Q: What does r2SCAN give for K5RbSi6B18 (space group Cm, No. 8)?
A: The shear modulus G is 87.4 GPa and the Young's modulus is 202 GPa.

Task: estimate the PBEsol+DMFT at 600 K with a fixed double counting result for Fe4TiZr (space group F-43m, No. 216) (double counting: fixed, bands: pbesol, kelvin: 600).
Answer: proportion of states on the magnetic ions at the poorer edge of the DMFT band gap, defined as 0 if the gap is absent or set by a broad band 0.00 %

Task: estimate the r2SCAN+rVV10 result for Zn2Ni2CoP2S2 (space group Amm2, No. 38).
Answer: formation energy -0.56 eV per atom

Q: What does HSE06 give for Sn4AuCs5 (space group I-4, No. 82)?
A: The calculated electronic band gap is 1.09 eV.

Task: estimate the r2SCAN+U result for Sc2FeCuO5 (space group P-6m2, No. 187).
Answer: formation energy -2.72 eV per atom

Task: estimate the r2SCAN result for WCu4O5 (space group C2/m, No. 12).
Answer: formation energy -1.13 eV per atom

Q: What does r2SCAN give for Mn3La2BaN6 (space group C2, No. 5)?
A: The volume per atom is 15.3 Å^3/atom.

Q: What does r2SCAN+rVV10 give for AlCdSbSe (space group Pca21, No. 29)?
A: The volume per atom is 28.5 Å^3/atom.

Q: What does r2SCAN give for Pd3SrSi5 (space group R3m, No. 160)?
A: The formation energy is -0.47 eV per atom.

Q: What does DD-r2SCANH with spin-orbit coupling give for Cs4Cu3AuTe14Se2 (space group P1)?
A: The calculated electronic band gap is 0.79 eV.

Task: estimate the r2SCAN result for CuMoO3 (space group P-6m2).
Answer: total magnetic moment per atom 0.00 μ_B/atom

Q: What does r2SCAN give for Co17MnLa2Ge4Si4 (space group Fmmm, No. 69) (remark: the magnetic order is undecided)?
A: The total magnetic moment per atom is 0.81 μ_B/atom.

Q: What does r2SCAN+U give for LiNi3P2O8 (space group P-1, No. 2)?
A: The formation energy is -1.90 eV per atom.

Task: estimate the r2SCAN result for WCo3N5 (space group P3m1, No. 156).
Answer: density ρ 7.78 g/cm^3, energy above the lowest-energy combination of other phases 129 meV per atom, atomisation energy per atom 5.15 eV per atom and D(EF) 0.28 per eV per atom

Q: What does r2SCAN give for ScCu3O3 (space group P2/c, No. 13) (non-spin-polarized)?
A: The volume per atom is 12.2 Å^3/atom.

Experimentally, CuInSe2 (I-42d) has a bulk modulus of 75 GPa.
Task: estimate the r2SCAN+rVV10 result for chalcopyrite CuInSe2 (space group I-42d).
Answer: incompressibility 65 GPa

Task: estimate the r2SCAN result for ZnTa2N4 (space group P41212).
Answer: formation energy -0.99 eV per atom

Q: What does HSE06 give for CuPbO2 (space group Imma, No. 74)?
A: The calculated lowest direct bandgap is 2.60 eV and the bandgap calculated with spin–orbit coupling (SOC) is 2.04 eV.

Task: estimate the r2SCAN result for Al6B (space group P-3m1, No. 164).
Answer: total magnetic moment per atom 0.00 μ_B/atom

Q: What does r2SCAN+rVV10 give for YPtTiTe5 (space group P21/m)?
A: The density ρ is 7.31 g/cm^3, the energy above the lowest-energy combination of other phases is 84 meV per atom, the atomisation energy per atom is 4.38 eV per atom and the D(EF) is 0.24 per eV per atom.

Task: estimate the r2SCAN result for Zn3WO5 (space group P1).
Answer: density ρ 7.18 g/cm^3, energy above the lowest-energy combination of other phases 70 meV per atom, atomisation energy per atom 4.69 eV per atom and D(EF) 0.03 per eV per atom

Experimentally, B6P (boron carbide type, R-3m) has a band gap of 3.3 eV (300 K, indirect, E perpendicular to c, optical absorption).
Task: estimate the r2SCAN result for boron subphosphide (B6P) (space group Cmcm, No. 63).
Answer: calculated electronic band gap 3.17 eV

Task: estimate the HSE06 result for BaPoO3 (space group R3c, No. 161).
Answer: calculated electronic band gap 2.93 eV

Q: What does r2SCAN give for NbTi2NiN5 (space group C2/m, No. 12)?
A: The highest magnetic moment on any atom is 1.44 μ_B, the magnetization is 0.00 T, the abs((N_↑ − N_↓)/(N_↑ + N_↓)) at EF is 0.00 % and the lowest energy among non-FM spin configurations, referenced to FM is -14.3 meV per magnetic atom.

Task: estimate the r2SCAN result for AuFe (space group P4/mmm, No. 123).
Answer: r²SCAN-calculated μ_0M_s 1.21 T

Q: What does r2SCAN give for MgZn3S4 (space group C2)?
A: The volume per atom is 18.0 Å^3/atom.

Task: estimate the r2SCAN result for Co6Y5CaC6 (space group P-4m2, No. 115).
Answer: highest magnetic moment on any atom 1.51 μ_B, magnetization 0.00 T, abs((N_↑ − N_↓)/(N_↑ + N_↓)) at EF 0.00 % and lowest energy among non-FM spin configurations, referenced to FM -58.7 meV per magnetic atom

Task: estimate the r2SCAN result for CuNiSi2 (space group Cmcm, No. 63).
Answer: volume per atom 12.6 Å^3/atom

Task: estimate the r2SCAN result for a (111)-oriented FeMn2Tc surface (space group Pmmm, No. 47).
Answer: surface formation energy 2.18 J/m²

Q: What does r2SCAN give for Ru2FeB (space group P63/mmc, No. 194)?
A: The total magnetic moment per atom is 0.00 μ_B/atom.

Task: estimate the r2SCAN result for RbAgFeF6 (space group Imma).
Answer: incompressibility 60 GPa

Q: What does r2SCAN+rVV10 give for C3Sb5As (space group P-1, No. 2)?
A: The total magnetic moment per atom is 0.00 μ_B/atom.